First-principles data

Task: estimate the B2GP-PLYP-D3(BJ)//ωB97X-D3(BJ) result for the gas-phase electron-impact dissociative ionization Si(SiH3)F + e⁻ → SiH3⁺ + SiF + 2e⁻ (remark: not checked against measurements).
Answer: thermochemical threshold energy at 0 K 10.36 eV

Q: What does CCSD(T)//ωB97X-D3(BJ) give for the gas-phase electron-impact dissociative ionization InH2F + e⁻ → H⁺ + InHF + 2e⁻ (remark: not checked against measurements)?
A: The thermochemical threshold energy at 0 K is 16.54 eV.

Q: What does r2SCAN-D4//ωB97X-D3(BJ) give for the gas-phase dissociative electron attachment e⁻ + GaH3(OMe2) → GaH3⁻ + Me2O (remark: not checked against measurements)?
A: The thermochemical threshold energy at 0 K is 0.23 eV.

Task: estimate the r2SCAN-D4//ωB97X-D3(BJ) result for the gas-phase EI fragmentation CF3OCH3 + e⁻ → [OCH3]⁺ (rearrangement ion) + CF3 + 2e⁻ (parent molecule: methyl trifluoromethyl ether).
Answer: thermochemical threshold energy at 0 K 11.54 eV

Task: estimate the r2SCAN-D4//ωB97X-D3(BJ) result for the gas-phase dissociative ionization e⁻ + SnMe3 → SnMe2⁺ + CH3 + 2 e⁻ (remark: not checked against measurements).
Answer: thermochemical threshold energy at 0 K 9.16 eV

Task: estimate the PBE0-D3(BJ)//ωB97X-D3(BJ) result for the process NCl(g) + e⁻ → N(g) + Cl⁺(g) + 2e⁻ (remark: not checked against measurements).
Answer: thermochemical threshold energy at 0 K 15.98 eV

Q: What does r2SCAN-D4//ωB97X-D3(BJ) give for the C2F5⁺ + CN⁻ channel in the electron-impact ion-pair dissociation of gas-phase C2F5CN (parent molecule: pentafluoropropionitrile) (remark: not checked against measurements)?
A: The thermochemical threshold energy at 0 K is 10.04 eV.

Task: estimate the r2SCAN-D4//ωB97X-D3(BJ) result for the gas-phase dissociative ionization e⁻ + Si(SiMe3)Cl3 → Si(SiMe3)Cl2 + Cl⁺ + 2 e⁻ (remark: not checked against measurements).
Answer: thermochemical threshold energy at 0 K 17.54 eV

Task: estimate the r2SCAN-D4//ωB97X-D3(BJ) result for gas-phase dissociative attachment (e + ZnH(SiH3) → SiH3 + ZnH⁻) (remark: not checked against measurements).
Answer: thermochemical threshold energy at 0 K 2.03 eV

Q: What does B2GP-PLYP-D3(BJ)//ωB97X-D3(BJ) give for dissociative electron capture by gaseous Ru(O)H to give RuH + O⁻ (remark: not checked against measurements)?
A: The thermochemical threshold energy at 0 K is 3.73 eV.

Q: What does B2GP-PLYP-D3(BJ)//ωB97X-D3(BJ) give for the gas-phase dissociative ionization e⁻ + ZnMe(SiH3) → Zn(SiH3) + CH3⁺ + 2 e⁻ (remark: not checked against measurements)?
A: The thermochemical threshold energy at 0 K is 12.72 eV.

Q: What does ωB97M-V//ωB97X-D3(BJ) give for the gas-phase electron-impact dissociative ionization CH2FCHF2 + e⁻ → CH2F⁺ + CHF2 + 2e⁻ (parent molecule: 1,1,2-trifluoroethane)?
A: The thermochemical threshold energy at 0 K is 12.95 eV.

Task: estimate the r2SCAN-D4//ωB97X-D3(BJ) result for the gas-phase dissociative ionization e⁻ + PH(tBu) → PH⁺ + tBu + 2 e⁻ (remark: not checked against measurements).
Answer: thermochemical threshold energy at 0 K 12.73 eV

Task: estimate the r2SCAN-D4//ωB97X-D3(BJ) result for the gas-phase dissociative ionization e⁻ + Mo(NtBu)2H → Mo(NtBu)2⁺ + H + 2 e⁻ (remark: not checked against measurements).
Answer: thermochemical threshold energy at 0 K 9.21 eV

Q: What does CCSD(T)//ωB97X-D3(BJ) give for the dipolar dissociation (DD) channel e⁻ + SbOCl2 → Cl⁻ + [SbOCl]⁺ + e⁻ (gas phase) (remark: not checked against measurements)?
A: The thermochemical threshold energy at 0 K is 8.13 eV.

Task: estimate the ωB97M-V//ωB97X-D3(BJ) result for the gas-phase dissociative electron attachment e⁻ + GeMe3(OAc) → GeMe2(OAc)⁻ + CH3 (remark: not checked against measurements).
Answer: thermochemical threshold energy at 0 K 1.54 eV